Simulation summary

GW (G0W0 from r²SCAN) gives Mg2Al2Se5 (space group P-3m1) a calculated band gap of 2.8 eV.

r2SCAN meta-GGA predicts that Li2CoAl3 (space group P-3m1, No. 164) has a calculated band gap of 0.0 eV.

r2SCAN meta-GGA gives AgSn3P4 (space group Pm-3m, No. 221) a calculated band gap of 0.0 eV.

HSE06 hybrid DFT gives YInS3 (space group R3m, No. 160) a calculated band gap of 2.0 eV.

HSE06 hybrid DFT predicts that In3AsTe2Br2 (space group P3m1, No. 156) has a calculated band gap of 1.7 eV.

HSE06 hybrid DFT predicts that SnGe2O6 (space group P312, No. 149) has a calculated band gap of 2.5 eV.

r²SCANh predicts that BaCdTi2O6 (space group R3) has a calculated band gap of 3.9 eV.

HSE06 hybrid DFT gives YScV2O8 (space group I-4m2, No. 119) a calculated band gap of 4.3 eV.

HSE06 hybrid DFT gives WOBr3 (space group Immm, No. 71) a calculated band gap of 1.2 eV.

r²SCAN+rVV10 predicts that KI3Cl2 (space group P2/c) has a calculated band gap of 1.3 eV.

GW (G0W0 from r²SCAN) gives Ca5Ti2As6 (space group Pbam, No. 55) (start: r²SCAN) a calculated band gap of 1.6 eV.

DD-r²SCANH with spin-orbit coupling gives TlLaSnCl6 (space group P3) a calculated band gap of 4.6 eV.

In the lab, YHO (fcc) shows an optical gap of 3.6 eV (film, direct allowed transitions, approximate value). HSE06 hybrid DFT predicts that YHO (space group Pnma, No. 62) has a calculated band gap of 4.0 eV.

HSE06 hybrid DFT gives Al2CTe (space group I-42d, No. 122) a calculated band gap of 1.4 eV.

G0W0 with spin-orbit coupling gives SrBiO2Br (space group Cmcm, No. 63) a calculated band gap of 4.8 eV.

HSE06 hybrid DFT gives NaPbSb (space group P63mc) a calculated band gap of 0.0 eV.

HSE06 hybrid DFT predicts that Sr2WRe2O12 (space group Pba2, No. 32) has a calculated band gap of 4.0 eV.

HSE06 hybrid DFT predicts that Y2CF2 (space group P-3m1, No. 164) has a calculated band gap of 1.9 eV.

HSE06 hybrid DFT predicts that TlAgHfTe3 (space group P21/m) has a calculated band gap of 1.0 eV.

HSE06 hybrid DFT predicts that ordered Hg0.5Zn0.5I2 (space group C2/c, No. 15) has a calculated band gap of 2.5 eV.

DFT-LDA gives Sr3InN (space group Pm-3m, No. 221) a calculated band gap of 0.0 eV.

HSE06 hybrid DFT gives northupite (Na3Mg(CO3)2Cl) a calculated band gap of 6.0 eV.

HSE06 hybrid DFT gives Hg(SCN)Cl (space group Pnma, No. 62) a calculated band gap of 3.5 eV.

G0W0 with spin-orbit coupling gives PtSnS (space group P213) a calculated band gap of 1.1 eV.